| Compound | Space group | Method | Formation energy from the elements [eV atom⁻¹] |
|---|---|---|---|
| Mg3Be4As4Se | R-3m | r²SCAN+rVV10 | -0.61 |